Calculations on C28H28N2NiO2S4 (P-1, #2) with r2SCAN+rVV10 yield an occupation n_2p per N atom of 3.4, a DOS-weighted average of E − E_VBM over occupied N 2p states of -5.65 eV, an occupation n_1s per H atom of 0.7, a DOS-weighted average of E − E_VBM over occupied H 1s states of -6.61 eV, an occupation n_3d per Ni atom of 8.4 and a DOS-weighted average of E − E_VBM over occupied Ni 3d states of -2.08 eV.

Calculations on Sn4Au2Pt (C2/m, #12) with r²SCAN yield a reflectivity at 450 nm of 68 %, a reflectivity at 550 nm of 66 %, a reflectivity at 633 nm of 65 % and a reflectivity at 650 nm of 65 %.

Calculations on Ba8As5Se (I-4, #82) with r2SCAN+rVV10 yield a shear elastic modulus of 18.6 GPa, a Young's modulus of 47.4 GPa, a lateral contraction ratio ν of 0.27, a D_calc of 5.30 g/cm³, a bulk modulus B of 34.8 GPa and a universal anisotropy index (5G_V/G_R + K_V/K_R − 6) of 0.36.

Calculations on Zn5Ba2Si (Cmcm, #63) with r²SCAN yield a calculated VBM–CBM gap of 0.00 eV.